{"formula": "reaction of the OH⁻ anion with Si(OH)3–OSiF3 (model compound for SiO2) that cleaves the Si–O linkage in water", "case": "1 M etchant, 3 more waters treated explicitly, associative channel", "xc": "PBE0-D3(BJ)/SMD//B3LYP-D4", "remark": "this method missed its lab check", "ΔG of the reactant complex vs. separated reactants (25 °C) [kJ/mol]": -28.0, "G_rel of the 1st TS (Si–O formation with 2-fold H transfer, 25 °C, separated reactants as reference) [kJ/mol]": 28.3, "free energy of the adduct intermediate relative to the isolated reactants at 25 °C [kJ/mol]": -14.2, "G_rel(TS2) at 25 °C (Si–O bond rupture, isolated reactants = 0) [kJ/mol]": -3.2, "Gibbs free energy of the product complex relative to the separated reactants at 25 °C [kJ/mol]": -46.4}
{"formula": "aqueous cleavage of the Si-O bond of SiH(SiH3)2-OH (a cluster model of silicon) by HF2⁻", "case": "1 M etchant, 3 more waters treated explicitly, associative channel", "xc": "r2SCAN-D4/SMD//B3LYP-D4", "remark": "this method missed its lab check", "ΔG of the reactant complex vs. separated reactants (25 °C) [kJ/mol]": 14.6, "G_rel of the 1st TS (Si–F formation with 2-fold H transfer, 25 °C, separated reactants as reference) [kJ/mol]": 44.3, "free energy of the adduct intermediate relative to the isolated reactants at 25 °C [kJ/mol]": 35.0, "Gibbs free energy ΔG at 25 °C of the second transition state, involving cleavage of the Si–O bond and 2 hydrogen transfers, referenced to infinitely separated reactants [kJ/mol]": 41.2, "Gibbs free energy of the product complex relative to the separated reactants at 25 °C [kJ/mol]": 5.3}
{"formula": "aqueous cleavage of the In-O bond of In(OH)2(H2O)-OSn(OH)3 (a cluster model of an oxide of In, Ga, Zn or Sn, such as IGZO or ITO) by oxalic acid", "case": "3 extra explicit H2O, [etchant] = 1 M, incoming ligand coordinates to the metal first", "xc": "ωB97M-V/C-PCM//B3LYP-D4", "remark": "this method missed its lab check; includes the metal's uptake of water; the metal may hold too few waters; forms with a further bridge, which can be much lower, were left out", "ΔG of the reactant complex vs. separated reactants (25 °C) [kJ/mol]": 12.8, "ΔG_TS1 relative to the sum of the isolated reactants (In–O bond making, T = 25 °C) [kJ/mol]": 53.9, "relative Gibbs energy of intermediate 1 (bond intact, new group other than H2O on the metal center, 25 °C, separated reactants = 0) [kJ/mol]": -45.9, "ΔG(IM2) relative to isolated reactants (bond unbroken, new metal-bound group other than H₂O, T = 25 °C) [kJ/mol]": -75.9, "Gibbs free energy of TS3 (In-O bond cleavage) relative to the separated reactants at 25 °C [kJ/mol]": -35.0, "Gibbs free energy of the product complex relative to the separated reactants at 25 °C [kJ/mol]": -35.4}
{"formula": "aqueous cleavage of the Si-O bond of Si(OH)-O at a corner of the prism Si6O9, on the edge between its two triangles, whose other corners bear H (a cluster model of SiO2) by F⁻", "case": "1 M etchant, 3 more waters treated explicitly, associative channel", "xc": "r2SCAN-D4/SMD//B3LYP-D4", "remark": "this method missed its lab check", "ΔG of the reactant complex vs. separated reactants (25 °C) [kJ/mol]": 6.2, "ΔG_TS1 relative to the sum of the isolated reactants (Si–F bond making, T = 25 °C) [kJ/mol]": 34.4, "free energy of the adduct intermediate relative to the isolated reactants at 25 °C [kJ/mol]": 10.1, "G_rel(TS2) at 25 °C (Si–O bond rupture, isolated reactants = 0) [kJ/mol]": 51.1, "Gibbs free energy of the product complex relative to the separated reactants at 25 °C [kJ/mol]": 5.4}
{"formula": "the aqueous cleavage of the Si-O bond of Si(OH)3-OH by acid hydrolysis with H3O⁺", "case": "3 further explicit waters, etchant at 1 mol/L, associative path", "xc": "r2SCAN-D4/SMD//B3LYP-D4", "remark": "this method missed its lab check; probably too high, as the hydronium must stay beside the bond", "ΔG of the reactant complex vs. separated reactants (25 °C) [kJ/mol]": 24.5, "G(TS1) − G(separated reactants) for Si–O bond formation with H transfer at 25 °C [kJ/mol]": 60.6, "free energy of the adduct intermediate relative to the isolated reactants at 25 °C [kJ/mol]": 64.9, "G_rel of transition state 2 (H transfer and Si–O bond rupture, 25 °C, zero at the isolated reactants) [kJ/mol]": 59.9, "Gibbs free energy of the product complex relative to the separated reactants at 25 °C [kJ/mol]": 23.5}
{"formula": "Si–Cl bond scission via acid hydrolysis with H3O⁺(aq) in the post-halogen-etch silicon model cluster Si(SiH3)3–Cl", "case": "1 M etchant, 3 more waters treated explicitly, associative channel", "xc": "DLPNO-CCSD(T)/CBS//B3LYP-D4 plus ωB97M-V/SMD solvation", "remark": "this method missed its lab check; probably too high, as the hydronium must stay beside the bond", "ΔG of the reactant complex vs. separated reactants (25 °C) [kJ/mol]": 37.4, "free energy of the adduct intermediate relative to the isolated reactants at 25 °C [kJ/mol]": 71.2, "G_rel of transition state 2 (H transfer and Si–Cl bond rupture, 25 °C, zero at the isolated reactants) [kJ/mol]": 92.9, "Gibbs free energy of the product complex relative to the separated reactants at 25 °C [kJ/mol]": 71.0}
{"formula": "wet-etch reaction in which aqueous HF2⁻ breaks the Si-Si bond of silicon modeled as a Si(SiH3)2(OH)-SiH3 cluster", "case": "1 M etchant, 3 more waters treated explicitly, associative channel", "xc": "LC-ωPBE-D3(BJ)/SMD//B3LYP-D4", "remark": "this method missed its lab check", "ΔG of the reactant complex vs. separated reactants (25 °C) [kJ/mol]": 20.3, "ΔG_TS1 relative to the sum of the isolated reactants (Si–F bond making, T = 25 °C) [kJ/mol]": 61.2, "Gibbs free energy at 25 °C of adduct intermediate Int1 referenced to the infinitely separated reactants [kJ/mol]": 45.9, "ΔG(separated reactants → Int2) at 25 °C, with the bond cleaved and a new substituent on the central atom [kJ/mol]": 82.4, "relative free energy of TS3 (2 H transfers, 25 °C, isolated reactants = 0) [kJ/mol]": 85.2, "Gibbs free energy of the product complex relative to the separated reactants at 25 °C [kJ/mol]": -71.1}
{"formula": "F⁻-induced Si–Si bond scission in the silicon model cluster Si(SiH3)2(OH)–SiH3 in water", "case": "1 M etchant, 6 more waters treated explicitly, associative channel", "xc": "ωB97M-V/C-PCM//B3LYP-D4", "remark": "this method missed its lab check", "ΔG of the reactant complex vs. separated reactants (25 °C) [kJ/mol]": 12.1, "ΔG_TS1 relative to the sum of the isolated reactants (Si–F bond making, T = 25 °C) [kJ/mol]": 47.0, "Gibbs free energy at 25 °C of adduct intermediate Int1 referenced to the infinitely separated reactants [kJ/mol]": 28.5, "ΔG(separated reactants → Int2) at 25 °C, with the bond cleaved and a new substituent on the central atom [kJ/mol]": 49.3, "Gibbs free energy of the product complex relative to the separated reactants at 25 °C [kJ/mol]": -68.9}
{"formula": "Si–Ge oxidation reaction between HO2⁻ and the Si(GeH3)2F–GeH3 molecular cluster model of SiGe in aqueous solution", "case": "stepwise oxidation mechanism, 3 additional explicit waters, etchant concentration 1 mol/L", "xc": "LC-ωPBE-D3(BJ)/SMD//B3LYP-D4", "remark": "this method missed its lab check", "ΔG of the reactant complex vs. separated reactants (25 °C) [kJ/mol]": 19.2, "free energy of the adduct intermediate relative to the isolated reactants at 25 °C [kJ/mol]": -23.0, "ΔG(TS2) vs. separated reactants (Ge–O forming, Si–Ge and O–O breaking, H transfer, 25 °C) [kJ/mol]": 23.5, "Gibbs free energy of the product complex relative to the separated reactants at 25 °C [kJ/mol]": -447.5}
{"formula": "the aqueous oxidation of the Si-Sn bond of Si(OH)3-SnH3 (a cluster model of SiGeSn) by H2O2", "case": "3 further explicit waters, etchant at 1 mol/L, multistep oxidation", "xc": "ωB97M-V/C-PCM//B3LYP-D4", "remark": "this method missed its lab check", "ΔG of the reactant complex vs. separated reactants (25 °C) [kJ/mol]": 19.1, "Gibbs free energy at 25 °C of adduct intermediate Int1 referenced to the infinitely separated reactants [kJ/mol]": 56.3, "G_rel of transition state 2 (H transfer and Si–Sn bond rupture, 25 °C, zero at the isolated reactants) [kJ/mol]": 70.8, "ΔG(separated reactants → Int2) at 25 °C, with the bond cleaved and a new substituent on the central atom [kJ/mol]": 42.8, "Gibbs energy of the third transition state relative to the separated reactants (Sn-O forms, O-O breaks and H transfer, 25 °C) [kJ/mol]": 78.7, "Gibbs free energy of the product complex relative to the separated reactants at 25 °C [kJ/mol]": -448.7}
{"formula": "the aqueous oxidation of the Ge-Si bond of GeHF2-SiH3 (a cluster model of SiGe) by HO2⁻", "case": "3 further explicit waters, etchant at 1 mol/L, multistep oxidation", "xc": "LC-ωPBE-D3(BJ)/SMD//B3LYP-D4", "remark": "this method missed its lab check", "ΔG of the reactant complex vs. separated reactants (25 °C) [kJ/mol]": 16.3, "Gibbs free energy at 25 °C of adduct intermediate Int1 referenced to the infinitely separated reactants [kJ/mol]": -23.4, "Gibbs energy of the second transition state relative to the separated reactants (Si-O forms, Ge-Si breaks and Ge-O breaks, 25 °C) [kJ/mol]": 35.2, "ΔG of IM2 relative to isolated reactants at 25 °C (bond broken, vacated site empty) [kJ/mol]": -26.7, "Gibbs energy of the third transition state relative to the separated reactants (Ge-O forms and O-O breaks, 25 °C) [kJ/mol]": 34.0, "Gibbs free energy of the product complex relative to the separated reactants at 25 °C [kJ/mol]": -500.6}
{"formula": "HF/H3O⁺-mediated cleavage of the Zr–N bond in aqueous solution (oxidised zirconium nitride surface modelled as a Zr(OH)3-NHZr(OH)3 cluster)", "case": "microsolvated by 3 additional H2O, c(preassociated etchant) = 1 mol/L, entering ligand first adds to the metal center", "xc": "r2SCAN-D4/SMD//B3LYP-D4", "remark": "this method missed its lab check; includes the metal's uptake of water; the metal may hold too few waters; forms with a further bridge, which can be much lower, were left out", "ΔG of the reactant complex vs. separated reactants (25 °C) [kJ/mol]": -165.9, "ΔG_TS1 relative to the sum of the isolated reactants (Zr–F bond making, T = 25 °C) [kJ/mol]": -154.2, "ΔG of the intermediate vs. separated reactants (bond intact, new ligand other than H2O on the metal, 25 °C) [kJ/mol]": -209.3, "Gibbs free energy of the product complex relative to the separated reactants at 25 °C [kJ/mol]": -271.1}
{"formula": "rupture of the Si–N linkage upon H2F3⁻ attack on Si(OH)3–N(SiH3)2 (a molecular model of silicon nitride) in aqueous media", "case": "1 M etchant, 3 more waters treated explicitly, associative channel", "xc": "PBE0-D3(BJ)/SMD//B3LYP-D4", "remark": "this method missed its lab check", "ΔG of the reactant complex vs. separated reactants (25 °C) [kJ/mol]": 6.0, "ΔG_TS1 relative to the sum of the isolated reactants (Si–F bond making, T = 25 °C) [kJ/mol]": 56.5, "Gibbs free energy at 25 °C of adduct intermediate Int1 referenced to the infinitely separated reactants [kJ/mol]": 42.2, "G(TS2) − G(separated reactants) for H transfer at 25 °C [kJ/mol]": 58.9, "Gibbs free energy change from the separated reactants to the second intermediate, an adduct, at 25 °C [kJ/mol]": 22.7, "Gibbs free energy of TS3 (Si-N bond cleavage) relative to the separated reactants at 25 °C [kJ/mol]": 25.4}
{"formula": "the aqueous cleavage of the Si-Si bond of SiH-Si at a corner of a ten-atom cage cut from silicon and capped with H, as on a (111) face (a cluster model of silicon) by HF2⁻", "case": "3 further explicit waters, etchant at 1 mol/L, associative path", "xc": "r2SCAN-D4/SMD//B3LYP-D4", "remark": "this method missed its lab check", "ΔG of the reactant complex vs. separated reactants (25 °C) [kJ/mol]": 29.1, "G_rel of the 1st TS (Si–F formation with 2-fold H transfer, 25 °C, separated reactants as reference) [kJ/mol]": 68.8, "free energy of the adduct intermediate relative to the isolated reactants at 25 °C [kJ/mol]": 61.0, "ΔG(separated reactants → TS2) at 25 °C (H transfer with Si–Si bond breaking) [kJ/mol]": 119.2, "Gibbs free energy of the product complex relative to the separated reactants at 25 °C [kJ/mol]": -24.0}
{"formula": "aqueous cleavage of the Si-O bond of Si(CH3)3-OSiH3 (a cluster model of a low-k organosilicate) by acetic acid", "case": "1 M etchant, 3 more waters treated explicitly, associative channel", "xc": "PBE0-D3(BJ)/SMD//B3LYP-D4", "remark": "this method missed its lab check", "ΔG of the reactant complex vs. separated reactants (25 °C) [kJ/mol]": 24.2, "ΔG_TS1 relative to the sum of the isolated reactants (Si–O bond making, T = 25 °C) [kJ/mol]": 118.9, "free energy of the adduct intermediate relative to the isolated reactants at 25 °C [kJ/mol]": 115.3, "Gibbs free energy of the product complex relative to the separated reactants at 25 °C [kJ/mol]": 47.2}
{"formula": "the aqueous cleavage of the Si-O bond of Si(OH)3-OSiH3 (a cluster model of SiO2) by OH⁻", "case": "1 further explicit water, etchant at 1 mol/L, associative path", "xc": "ωB97M-V/SMD//B3LYP-D4", "remark": "this method missed its lab check; with so few waters the separated reactants lie too high, so the etchant seems too reactive", "ΔG of the reactant complex vs. separated reactants (25 °C) [kJ/mol]": -30.9, "G(TS1) − G(separated reactants) for Si–O bond formation with H transfer at 25 °C [kJ/mol]": 17.6, "free energy of the adduct intermediate relative to the isolated reactants at 25 °C [kJ/mol]": -24.5, "G_rel(TS2) at 25 °C (Si–O bond rupture, isolated reactants = 0) [kJ/mol]": -0.1, "Gibbs free energy of the product complex relative to the separated reactants at 25 °C [kJ/mol]": -31.7}